Computed values

Formula & Symmetry & Case & Functional & Remark & Result \\
\hline
solid Fe(C9H11O)(C5H5) (C9H11O has SMILES CCCC([O-])=C1C=CC=C1) & - & crystal of discrete molecules, P212121, 4 f.u. per primitive cell & rev-vdW-DF2 & this method missed its lab check on differences between like compounds & change in zero-point energy on sublimation -3.4 kJ/mol \\
monoclinic ZrO$_{2}$ & P2$_{1}$/c & Cl$_{O}$-Hf$_{Zr}$, charge +1, on the O site with 3 Zr at 2.05 to 2.16 Å, atom: O with 1 Hf at 2.03 Å and 3 Zr at 2.16 to 2.29 Å, 2.0 Å from the defect & r²SCAN ΔSCF & such values missed their lab check & core-level O 1s binding-energy shift (relative to the same site in the perfect crystal) 0.61 eV; core-level O 1s binding-energy shift (relative to the mean over O's sites in the perfect crystal) 0.83 eV; initial-state part of the O 1s shift (relative to the same site in the perfect crystal) 0.50 eV; final-state (screening) part of the O 1s shift (relative to the same site in the perfect crystal) 0.11 eV \\
monoclinic Ga$_{2}$O$_{3}$ & - & Rh$_{Ga}$ center, charge +2, spin 1, on the Ga site with 6 O at a mean 2.00 Å, about Cs symmetry, nucleus: O with 3 Ga at 1.93 to 2.18 Å and 1 Rh at 1.94 Å, 1.94 Å from the atom with the most spin & DD-PBE0 on HSE06 geometries & - & isotropic ¹⁷O hyperfine coupling a -2.27 MHz; axial ¹⁷O hyperfine coupling b (A∥ = a + 2b) 3.82 MHz; quadrupole coupling eQVzz/h of ¹⁷O -4.51 MHz; net spin on the atom (in its Voronoi cell) 0.061 electrons \\
low quartz (SiO$_{2}$) & - & C$_{O}$-Mg$_{Si}$, lowest formation energy configuration for each q & DD-r²SCAN & the spin is unsure; the supercell may bias an open shell's anisotropy; not checked against measurements & lowest principal value of the elastic dipole (positive if it expands the crystal) (charge 0) -15.7 eV; middle principal value of the elastic dipole (positive if it expands the crystal) (charge 0) 0.4 eV; highest principal value of the elastic dipole (positive if it expands the crystal) (charge 0) 13.0 eV \\
hexacoordinate site on the (100) face of ScF$_{3}$ & - & reaction Sc(HCOO)2* + F* + HCOOH(g) → Sc(HCOO)3* + HF(g) at a top Sc atom (originally bonded to 6 F), A = 1.62 nm² per surface cell & rev-vdW-DF2//r²SCAN+rVV10 & not checked against measurements; a state may be metastable & reaction energy of the ligand's uptake 0.20 eV \\
amorphous InGaZnO$_{4}$ & - & O atom (neighbours Ga at 1.81 Å (which has 4 O), In at 2.17 Å (5 O), In at 2.21 Å (6 O); 3.6 Å from the defect) at an O vacancy with one H 4.1 Å away (charge 0; as H on metal; the missing O was bonded to 2 In, 1 Ga and 1 Zn; the metals nearest to the vacant site are In at 1.9 Å, In at 2.1 Å, Zn at 2.2 Å, Ga at 3.3 Å and Ga at 3.4 Å) & HSE06 on r²SCAN geometries & not checked against measurements; a learned potential made the glass; it may ionize in a larger cell; this form is never the stable one in HSE06 & isotropic ¹⁷O hyperfine coupling -63.2 MHz; principal ¹⁷O hyperfine value (smallest in size) -51.8 MHz; principal ¹⁷O hyperfine value (middle in size) -51.9 MHz; principal ¹⁷O hyperfine value (largest in size) -85.8 MHz \\
interstitial O at the Si-terminated CoSi$_{2}$(111)/N-terminated WC-type TaN(0001) coincidence interface & - & energetically preferred site, 0.86 nm² of interface per solute atom, 7:12 surface cells matched at 10.9°, mismatch strain of -2.2% and -2.2% taken up by TaN & r2SCAN & an idealized interface, with no sites tried inside the TaN; a lower structure may exist; the clean interface may be only metastable & shortest O-Si distance from the solute 1.66 Å; Voronoi volume of the O solute 12.2 Å³ \\
GaN & P6$_{3}$mc & nitrogen recoil atom, wurtzite phase, 15.7 eV PKA bonded to 4 Ga, 192 atoms, T = 0 K, launched ~3° off [11-20] and 38° off the vector to a bonded neighbor, aimed to miss the N atom 3.2 Å ahead by 0.2 Å, one MD run & r²SCAN molecular dynamics & - & number of vacant Ga sites left 0.00; number of vacant N sites left 1; number of atoms left out of place (interstitial, shifted or on another element's site) 2; number of atoms that took a like atom's site 0.00; final distance of the struck atom from its site 2.5 Å \\
hydroxylated monoclinic HfO$_{2}$(-111) surface (2.3 terminal OH/nm², 2.3 bridging OH/nm²) & - & Ni atom (in C3NiO3; bonded to 3 C, and to O of the surface) of the adsorbed product of the step Ni(CO)4 → Ni(CO)3* + CO, 0.76 nm⁻² coverage & r²SCAN on r²SCAN+rVV10 geometries & the product may have lower forms & Bader charge of Ni (ground state) 0.53 e; Bader charge of Ni (with the core hole, counting its charge) 0.65 e; adsorbate's gain of Bader electrons with the core hole (which overstates the charge transfer) 0.19 \\
SiO$_{2}$ on Si$_{0.5}$Ge$_{0.5}$(001) pseudomorphic to Si & - & Si dangling bond (backed by two Si and one Ge, a model of the Pb1 centre) near the interface, 1.0 Å into the Si0.5Ge0.5 from interface 1, total charge 0, reaction: Si-H → H in one of that atom's back bonds & HISS + transition-state theory with a kT/h prefactor & one path at one site in one model; the same calculation in HSE06 missed its lab check & log10 of the zero-point-corrected forward rate per second (at 125 °C) -13.4; log10 of the zero-point-corrected forward rate per second (at 400 °C) -2.4 \\
a bilayer of SnSSe (S-Sn-Se from the bottom) on SnSe2 in AbC AbC stacking & - & sites lettered from the bottom, anions in capitals, strained to a common lattice & rev-vdW-DF2 & not checked against measurements; sensitive to the choice of valence shells & interlayer spacing between the facing atomic planes 2.844 Å \\
Pt at the (11-21)[1-100] symmetric tilt grain boundary of hcp Ru & - & Ru-site substitution in the boundary plane, coverage one solute per 0.84 nm² & r2SCAN & this method missed its lab check & segregation energy from a substitutional site in bulk Ru (negative if bound) -0.15 eV \\